Calculated properties

1. gaseous WO(NH2NH)(OH)Cl2: ωB97X-D3(BJ) permanent dipole moment 5.31 D
2. gaseous Si(OtBu)3, name: tris(tert-butoxo)silicon: ωB97M-V without VV10//ωB97X-D3(BJ) total dipole moment 0.12 D
3. gaseous MoO(OMe)2, name: dimethoxooxomolybdenum: ωB97M-V without VV10//ωB97X-D3(BJ) (remark: a ground state's spin is unsure) total dipole moment 3.97 D
4. gaseous WCl5: PBE0-D3(BJ) (remark: spin-orbit coupling is treated only roughly) permanent electric dipole moment 0.67 D, E(HOMO) -6.97 eV, calculated HOMO–LUMO energy gap 2.32 eV, E_ZPE 16.9 kJ mol⁻¹, standard molar entropy at 298 K 407 J/(mol K)
5. gaseous Mo(CO)(PMe3), name: carbonyl(trimethylphosphine)molybdenum: ωB97M-V without VV10//ωB97X-D3(BJ) total dipole moment 5.03 D
6. gaseous SiF3(OiPr), name: trifluoro(isopropoxy)silane: ωB97M-V without VV10//ωB97X-D3(BJ) total dipole moment 2.82 D
7. pair of neutral Fe and Ni atoms in vacuum, most stable electronic state found, plus sign indicates excess positive charge on the Ni side: scalar-relativistic r²SCAN μ at 2 Å separation -0.52 D
8. gaseous MoO2(OOSi(OSiH3)3)Br: ωB97X-D3(BJ) permanent dipole moment 4.28 D
9. gaseous [InMe2(NEtMe)]2: PBE0-D3(BJ) total dipole moment 0.31 D, orbital energy of the HOMO -6.33 eV, calculated HOMO-LUMO energy gap 5.92 eV, vibrational zero-point energy 955.9 kJ mol⁻¹, standard molar entropy at 298 K 697 J/(mol K), ω of the strongest IR band (harmonic) 713 cm^-1
10. gaseous MgCp2(PH3): PBE0-D3(BJ) total dipole moment 0.87 D, orbital energy of the HOMO -6.43 eV, calculated HOMO-LUMO energy gap 6.10 eV, vibrational zero-point energy 505.3 kJ mol⁻¹, standard molar entropy at 298 K 517 J/(mol K), ω of the strongest IR band (harmonic) 798 cm^-1
11. gaseous Ga(SiCl3)Cl2, name: dichloro(trichlorosilyl)gallium: ωB97M-V without VV10//ωB97X-D3(BJ) total dipole moment 1.27 D
12. gaseous Rh(CH3C(O)CHC(CH2)O)(acac)2, acac: acetylacetonate: ωB97X-D3(BJ) permanent dipole moment 0.38 D